Calculated properties

1. gas-phase dissociative electron attachment e⁻ + V(OiPr) → V + OiPr⁻: r2SCAN-D4//ωB97X-D3(BJ) (remark: not checked against measurements; a ground state's spin is unsure) thermochemical threshold at 0 K 2.77 eV
2. cleavage of the Si–N bond by aqueous OH⁻ in the Si(NH2)3-NHSi(CH3)3 cluster model of SiCN, 3 additional explicit water molecules, 1 M etchant, associative mechanism: r2SCAN-D4/SMD//B3LYP-D4 (remark: this method missed its lab check; the change with temperature is unreliable; ωB97M-V's Si-N barriers are far below those from measured etch rates) log₁₀(k_TST/s⁻¹) per bond (80 °C, [etchant] = 1 M) 0.8
3. RhAl (Pm-3m), free-standing 1.12 nm thick (111) film, 13 atomic layers, both faces Al-terminated: RPBE on rescaled r2SCAN geometries (remark: not checked against measurements) energy ΔE above the bulk crystal at T = 0 K with Al metal as the reservoir for atoms in excess of stoichiometry 0.207 eV atom⁻¹, surface energy per nominal area at 0 K (excess atoms referenced to Al metal) 1.36 J/m^2
4. 3C-SiC (F-43m), interstitial N, 3C polytype, charge +2, spin 1/2, about C2v symmetry, nucleus: C with 4 Si at 1.83 to 1.90 Å, 2.72 Å from the atom with the most spin, mean of 4 alike: r2SCAN on HSE06 geometries N↑ − N↓ in the atom's Voronoi cell 0.019 electrons
5. AlCl3 precursor or reactant on an unpassivated monoclinic ZrO2(001) surface, coverage 0.93 per nm², reacted: split into AlCl2 (on O and Zr) and Cl (on Zr), 1 Al-Cl bond opened: r2SCAN+rVV10 (remark: not checked against measurements; counts from the monomer, though the vapour can be largely dimers; the surface is metastable, as it has a lower form; other products may be lower) reactive adsorption energy from the gas (negative if exothermic) -4.98 eV
6. the aqueous conversion of [Sc(HPO4)(H2O)5]⁺ (pentagonal bipyramidal, singlet, ligand bound by 2 phosphoryl O, protonated at phosphoryl O) to [Sc(H2PO4)(OH)(H2O)5]⁺ (capped trigonal prismatic, singlet, ligand bound by 1 phosphoryl O, protonated at phosphoryl O ×2), balanced by liquid water; ligand, in any protonation state: phosphate: PBE0-D3(BJ)/SMD//B3LYP-D4 with no outer waters (remark: not checked against measurements) change in standard Gibbs free energy at 25 °C 13.1 kJ mol⁻¹
7. monoclinic HfO2 (P21/c), Fe on Hf's site, charge +2, spin 3, about C1 symmetry, nucleus: Fe with 6 O at 1.80 to 2.21 Å, part of the defect and with the most spin: PBEsol on HSE06 geometries (remark: a lower, rearranged state exists; not a gapped ground state in this method) N↑ − N↓ in the atom's Voronoi cell 3.214 electrons
8. amorphous oxide with a metal composition of In:Ga:Zn = 1:1:2, Zn atom (bonded to 4 O at 1.93 to 2.03 Å), pristine, quenched model 1: LAK on r2SCAN geometries (remark: such values missed their lab check; a learned potential made the glass) ⁶⁷Zn NQCC (C_Q) 14.0 MHz
9. t-ZrO2:Ga (P42/nmc) with 6.25% Ga on the cation sublattice and 1.56% charge-compensating V_O on the O sublattice, Zr30Ga2O63 SQS supercell, one configuration, matched to the polar phase's (111) plane at -3% biaxial strain, own lowest-energy orientation: DFT-LDA (remark: not checked against measurements) average high-frequency dielectric constant ε∞ 5.44
10. the gas-phase reaction AlCl2(NCO) → AlCl2 + NCO: a collision-limit estimate on CCSD(T)//PBE0-D3(BJ) (remark: not checked against measurements) log10(k∞,max/s⁻¹) at 200 °C -36.9, log10(k∞,max/s⁻¹) at 300 °C -27.3, log10(k∞,max/s⁻¹) at 400 °C -20.5
11. diamond cubic Si (#227), substitutional N, charge state -1, C_3v symmetry: r²SCAN average distance between the defect N and its 3 neighbouring Si atoms in a supercell of 64 lattice sites sampled at a single k-point 1.838 Å, total magnetic moment (spin contribution) 0 μB
12. elementary step CH3CH2CH2* → CH3CH2CH* + H* at the Ni/Si-terminated (111) surface of NiSi: harmonic transition-state theory on r2SCAN+rVV10//rev-vdW-DF2 (remark: the same calculation in rev-vdW-DF2 missed its lab check on barriers; the barrier may be too low, as DFT didn't follow the whole path) log10 k_fwd (s⁻¹) at 200 °C -0.4, log10 k_fwd (s⁻¹) at 300 °C 1.9, log10 k_fwd (s⁻¹) at 400 °C 3.5, log10 kb (s⁻¹ per site, unit coverages) at 300 °C 1.7
13. hexagonal La2O3 (P-3m1), vacancy of O, on the O site with 4 La neighbours at a mean 2.39 Å, net spin 0 μB at charge +2 and 1 μB at charge +1, in a metastable form at charge +1: HSE (remark: the host also self-traps holes; such barriers missed their lab check, and real ones can be far lower) classical h⁺ capture barrier (CCD curve crossing, q_initial = +1) 2.27 eV, Marcus barrier for valence-band hole capture by the +1 charge state 1.65 eV
14. clean Au(111) single-crystal surface, ordered monolayer of the thiol C12H26S (R-SH → RS* + ½ H2, R = dodecyl), grafting density 4.58 molecules/nm², 1 per simulation cell: optB88-vdW on rev-vdW-DF2 geometries (remark: this kind of calculation missed its lab check; without the metal adatoms that real thiolates bind; such changes were mostly too negative; noisy by about 0.05 eV; without the herringbone reconstruction) change in work function after coating (Δφ) -1.39 eV
15. 5-layer stack of MoS2 in AbA CaC BcB CaC AbA stacking, site order: bottom to top, uppercase = anion: DFT-LDA (remark: not checked against measurements; the LDA lacks long-range dispersion) interlayer binding energy per interface 12.59 meV Å⁻²
16. third transition state in the aqueous cleavage of the Si-Si bond of SiH2F-SiH3 (a cluster model of silicon) by water, 3 further explicit waters, in pure water, associative path; at this point: 3 H transfers: B3LYP-D4/C-PCM Si–Si(leaving group) distance 4.110 Å, imaginary frequency magnitude 479 cm-1
17. NiI2/Ni(111) adsorption system: rev-vdW-DF2 shortest bond from adsorbate Ni to surface Ni 2.37 Å, shortest interfacial I–Ni bond, adsorbate I to surface Ni 2.60 Å, largest Ni-I bond length inside the adsorbate 2.49 Å
18. aqueous cleavage of the P-O bond of PO(OH)2-OSi(OH)3 (a cluster model of phosphosilicate glass) by water (helped by H3PO4), 3 additional explicit water molecules, 1 M etchant, associative mechanism: B3LYP-D4/C-PCM (remark: this method missed its lab check) ΔG(lower → upper point) at T = 25 °C using the barrier-determining pair from ωB97M-V 93.7 kJ mol⁻¹
19. H-covered silicon (001) surface with 2×1 periodicity, apart from the reaction site, containing one subsurface As atom just under the reaction site, reaction Cl* + H* → HCl(g) (recombinative desorption) at the two atoms of one dimer (Si-Cl and Si-H), 2.36 nm² supercell: transition-state theory on HSE06-D3(BJ)//r2SCAN+rVV10 (remark: r2SCAN+rVV10 missed its lab check on barriers; its electronic state is in doubt) lg(k/s⁻¹) at 400 °C -1.5, lg(k/s⁻¹) at 600 °C 2.0, lg(k/s⁻¹) at 800 °C 4.2, lg(k/s⁻¹) at 1000 °C 5.8
20. amorphous oxide with a metal composition of In:Ga:Zn = 4:2:3, Zn atom (bonded to 4 O at 1.92 to 2.04 Å), pristine, quenched model 1: r²SCAN (remark: such values missed their lab check; a learned potential made the glass) ⁶⁷Zn NQCC (C_Q) 16.9 MHz, electric field gradient asymmetry parameter 0.30
21. zinc blende AlN with Cr on 50% of the cation sites, stress-free, one quasi-random Al24Cr24N48 cell: r2SCAN+rVV10 (remark: not checked against measurements; an electronic state is unsure) lattice parameter a 4.414 Å
22. hydrogen-passivated Si0.5Ge0.5(100)-2×1 surface (one H on each dimer atom), C atom (in C5H9O2; bonded to 2 C and O) of reacted acetylacetone (enol) (turned into C5H9O2 (with H from the slab, on Si)), at a coverage of 0.82/nm²: r2SCAN+rVV10 (remark: one random arrangement of the alloy; other products may be lower) shortest C–C bond 1.34 Å, maximum C–C bond length 1.49 Å, C-O bond distance 1.36 Å, Δz above the uppermost heavy atom of the adsorbate-free surface 3.1 Å
23. clean (110) facet of W, inhibitor layer of benzaldehyde (bound by benzaldehyde → C7H5O* + ½ H2), surface cell area 1.48 nm²: r2SCAN+rVV10 (remark: this method missed its lab check on layers' densities and losses) incremental reaction energy per molecule from 0 to 0.7 molecules per nm² -4.11 eV, incremental reaction energy per molecule from 0.7 to 1.3 molecules per nm² -4.24 eV, incremental reaction energy per molecule from 1.3 to 2 molecules per nm² -3.46 eV, incremental reaction energy per molecule from 2 to 2.7 molecules per nm² -1.49 eV
24. rock-salt TiC (#225), H interstitial defect, most stable configuration on the diffusion path: r²SCAN (remark: not checked against measurements) relaxation volume 2.6 Å3
25. aqueous deprotonation reaction [SnCl(H2O)3]⁺ → [SnCl(OH)(H2O)2] + H⁺: DLPNO-CCSD(T)/CBS//B3LYP-D4 plus ωB97M-V/SMD solvation with no outer waters and a literature proton hydration energy (remark: the same calculation in ωB97M-V/SMD missed its lab check; the method's mean absolute error on like measurements is 4.4 log units) negative base-10 logarithm of the acid dissociation constant at 25 °C 2.7
26. surface reaction Ta(CH3O)(NH)(ads) + H(ads) → Ta(NH)(ads) + CH3OH(ads) on N-terminated ε-TaN(10-11): rev-vdW-DF2 (remark: this method missed its lab check; only an estimate, as no saddle converged) E_act vs. separately adsorbed reactants 2.61 eV
27. phosphorus–silver neutral-atom pair in isolation, head-on impact, CM-frame energies, lowest electronic state obtained: scalar-relativistic Hartree-Fock (remark: not checked against measurements) distance of closest approach at 1000 eV 0.546 Å, distance of closest approach at 3000 eV 0.3725 Å
28. hydrogenated amorphous silicon, with 10% H (modelled as H12Si108), reaction Si-Si + NH3 → Si-NH2 + H-Si of one molecule with one Si-Si bond, at one 2.36 Å bond picked as typical, with the attacked Si bonded to 4 Si, and the leaving Si to 4 Si at angles of 88°, 102° and 111° to the bond: PBE0-D3(BJ) on r2SCAN+rVV10 geometries (remark: a learned potential made the glass) calculated HOMO–LUMO gap at Γ of the initial molecule-free cell 2.23 eV, calculated cell bandgap at the Γ point with the molecule adjacent, prior to reaction 2.21 eV
29. gaseous Sr(iPr-fmd)2, iPr-fmd: N,N'-diisopropylformamidinato: PBE0-D3(BJ) Sr-L bond length (L bound through N) 2.483 Å, IAO partial charge of the central Sr atom 1.77 e, QTAIM charge on the central Sr 1.64 e
30. bixbyite Y2O3, N substituting for O, lowest-energy configuration for each charge state: HSE (remark: not checked against measurements) ε(+2/0) − Ev 1.78 eV, pressure coefficient of ε(+2/0) − EV -8 meV/GPa, shift per unit pressure of the (+2/0) trap depth measured from the conduction band edge, EC − ET 37 meV/GPa
31. amorphous SiO2 with a surface OH density of 4.1 nm⁻², surface Si atom (bonded to 3 O, and to O of the adsorbate; 1.3 Å below the adsorbate-free surface's top heavy atom) beside reacted butanal (inserted into a surface Si-O bond), at a coverage of 0.69/nm²: r2SCAN+rVV10 (remark: one small patch, and a learned potential made the glass; the surface is metastable, as it has a lower form; other products may be lower) d_min(Si–O) 1.59 Å, longest Si–O bond length 1.64 Å, Si(surface)-O(adsorbate) bond distance 1.63 Å
32. gaseous LaF3, name: lanthanum trifluoride: ωB97M-V without VV10//ωB97X-D3(BJ) μ 3.27 D